Computed values

crystal  symmetry  system  method  remark  result
BaHfS$_3$ (barium hafnium sulfide)  No. 167  -  HSE06  -  theoretical widest gap near the Fermi level 1.983 eV; theoretical gap between filled and empty levels 1.983 eV
Sc$_3$GeTe$_2$  No. 70  (0 0 1) surface, slab thickness = 18.0 Å  vdW-DF2  -  density of states within about 0.2 eV of the Fermi level 0.531 states/eV per atom
AlAuNb  No. 194  (11-20) surface, slab thickness = 8.8 Å  MACE-MPA-0 (machine-learned potential)  -  surface energy 1.4 J/m2
4Hc-tantalum diselenide  -  Ag incorporated on the Ta sublattice (site 1 of 2), 1 in every 12 substituted  PET-OMat-S (machine-learned potential)  doubtful: it includes the strain energy of another functional's geometry  substitution energy 3.3 eV
ordered Sn$_{0.25}$Ge$_{0.75}$Se$_2$  No. 5  -  DD-RSH-CAM  -  theoretical widest gap near the Fermi level 2.976 eV; theoretical gap between filled and empty levels 2.976 eV
RuTiBa$_2$O$_6$  No. 123  neutral antisite Ti on the Ba sublattice, 30-atom cell, μ$_i$ = μ$_i$(pure element)  PBEsol  doubtful  defect formation energy 2.2 eV
TaCoSr$_2$O$_6$  No. 225  Mn incorporated on the Co sublattice, 1 in every 4 substituted  PBEsol  -  net spin moment of the cell 4 μB; largest spin moment on one atom 2.606 μB
ordered Cd$_{0.125}$Zn$_{0.875}$O  No. 25  F incorporated on the O sublattice (site 1 of 5), 1 in every 16 substituted  HSE06  -  theoretical widest gap near the Fermi level 1.516 eV; theoretical gap between filled and empty levels 0.000 eV
Pd$_2$Ge  No. 139  Bi incorporated on the Ge sublattice, 1 in every 8 substituted  PBEsol  -  substitution energy 1.6 eV
IrAgRu$_{10}$Mo$_2$W$_2$  No. 44  -  BEEF-vdW  -  density of states within about 0.4 eV of the Fermi level 0.778 states/eV per atom
NbTi$_4$Ge$_3$  No. 140  (1 0 1) surface, slab thickness = 6.8 Å  r2SCAN  -  density of states within about 0.2 eV of the Fermi level 0.940 states/eV per atom
CaZn11  I41/amd  neutral Zn vacancy (site 1 of 3), 24-atom cell, Ca-rich  LDA  doubtful: it includes the strain energy of another functional's geometry  defect formation energy 1.4 eV
Cu2Sb-type manganese aluminum germanide  -  neutral vacant Mn site, cell size N$_{atoms}$ = 24  r2SCAN  -  density of states within about 0.4 eV of the Fermi level 0.334 states/eV per atom; spin polarisation near the Fermi level 12.72 %; net spin moment of the cell 17.1 μB; largest spin moment on one atom 2.849 μB
MgCa$_2$Se$_3$  No. 71  -  r2SCAN+D3(BJ)-ATM  -  volume 24 Å³/atom
GaSr$_2$BaO$_4$F  No. 140  Ge incorporated on the Ga sublattice, 1 in every 4 substituted  vdW-DF-cx  doubtful: the moment doesn't fit the electron count, so bands are partly filled on this k-mesh  net spin moment of the cell 0.893 μB; largest spin moment on one atom 0.180 μB
Ag9Ga2Sn16  Cm  close pair  optPBE-vdW  -  density of states within about 0.4 eV of the Fermi level 0.404 states/eV per atom
ordered Zr$_{0.5}$Ti$_{0.5}$Pd  -  (110)-oriented film, ~13 Å thick, indexed on the ordered crystal's axes, outermost Pd replaced by Ni  HISS  -  work function 3.6 eV
CoPd4Al5  P4/mmm  -  PBEsol  -  theoretical band gap 0.0 eV
RuCoCuAl  F-43m  (110) surface, 8.2 Å film  r2SCAN  -  density of states within about 0.2 eV of the Fermi level 0.623 states/eV per atom; spin polarisation near the Fermi level -35.39 %; largest spin moment on one atom 1.935 μB
Rh$_3$La$_2$Ge  No. 194  Al incorporated on the Ge sublattice, 1 in every 6 substituted  HSEsol  -  density of states within about 0.4 eV of the Fermi level 0.469 states/eV per atom
PbLi$_2$GeSe$_4$  No. 121  neutral antisite Ge on the Li sublattice, cell size N$_{atoms}$ = 32  PBEsol  -  mean outward shift of the defect site's first shell of neighbours -0.017 Å; largest shift of a host atom 0.573 Å
CuRhScSi$_2$  No. 119  (1 0 0) surface, slab thickness = 3.8 Å  AM05  -  density of states within about 0.2 eV of the Fermi level 0.637 states/eV per atom
CaSrSb  No. 139  -  MACE-MPA-0 (machine-learned potential)  -  shear modulus (Hill average) 23.01 GPa; Young's modulus (Hill average) 56.23 GPa; elastic constant C11 58.27 GPa; elastic constant C12 20.05 GPa; elastic constant C13 17.07 GPa; elastic constant C33 80.33 GPa
KBr$_3$ (potassium tribromide)  No. 2  (1 1 0) surface, slab thickness = 10.9 Å  mTASK  -  electron affinity 4.2 eV
MnYCsBr$_6$  No. 149  -  r2SCAN  -  theoretical widest gap near the Fermi level 3.512 eV; theoretical gap between filled and empty levels 3.512 eV
Ni$_2$Pd$_3$CoFe$_6$  No. 99  Cu incorporated on the Pd sublattice (site 3 of 3), with 8.33% copper  vdW-DF2  -  density of states within about 0.4 eV of the Fermi level 0.952 states/eV per atom; spin polarisation near the Fermi level -58.72 %; net spin moment of the cell 80.38 μB; largest spin moment on one atom 2.789 μB
Be12Mo  I4/mmm  -  HISS  -  density of states within about 0.4 eV of the Fermi level 0.117 states/eV per atom
Heusler Co$_2$MnSi  -  Ir incorporated on the Co sublattice, 1 in every 16 substituted  vdW-DF2  -  density of states within about 0.4 eV of the Fermi level 0.410 states/eV per atom; spin polarisation near the Fermi level 52.95 %; net spin moment of the cell 40 μB; largest spin moment on one atom 2.961 μB
FeNaP  No. 129  -  PET-OMat-S (machine-learned potential)  without LO-TO splitting  top optical phonon 391 cm-1
stibnite antimony trisulfide  -  vanadium incorporated on the Sb sublattice (3-fold site), 1 in every 16 substituted  MACE-MPA-0 (machine-learned potential)  doubtful: it includes the strain energy of another functional's geometry  substitution energy -0.6 eV
FeB$_4$O$_7$  No. 63  -  vdW-DF2  -  largest spin moment on one atom 3.562 μB
SnAgMg  No. 216  (1 1 0) surface, slab thickness = 13.7 Å  HSE06  doubtful: it includes the strain energy of another functional's geometry  surface energy 0.8 J/m2